Simulation summary

r2SCAN run on amorphous InGaZnO4 (cooled at 3 K/ps), H atom (neighbours Ga at 1.61 Å (which has 3 O), In at 2.02 Å (4 O); nearest O at 2.40 and 2.51 Å) at an O vacancy with one H 4.1 Å away (charge 0; as H on metal; the missing O was bonded to 1 In, 1 Ga and 1 Zn; the metals nearest to the vacant site are In at 2.2 Å, Zn at 2.3 Å, In at 2.5 Å, Zn at 2.5 Å and Zn at 3.2 Å) (remark: not checked against measurements; a learned potential made the glass; the structure isn't a minimum in HSE06; it may ionize in a larger cell; this form is never the stable one in HSE06) finished: one-third of the trace of the ¹H hyperfine tensor = 14.6 MHz, A_min(¹H) (hyperfine principal value of smallest magnitude) = 13.5 MHz, second-strongest principal hyperfine coupling to the hydrogen-1 nucleus = 14.0 MHz, principal hyperfine parameter Aii of ¹H (largest in magnitude) = 16.4 MHz